Computed values

r²SCANh predicts that HgSe in Pnma (biaxial ε_∥ = -1.5%, (100) plane) has a theoretical bandgap energy of 0.84 eV. Measurements on unstrained HgSe (F-43m) find a band gap of 0.0 eV (zero-gap material).

BEEF-vdW predicts that AuSbSr in P-6m2 (+1.6% axial strain along [11-20] at fixed cross-section) has a near-Fermi-level density of states (DOS, window half-width ≈ 0.2 eV) of 0.065 states/eV per atom, an energy difference ΔE with respect to the unstrained lattice of 2.326 meV per atom and an axial stress under uniaxial loading (tensile positive) of 1.575 GPa.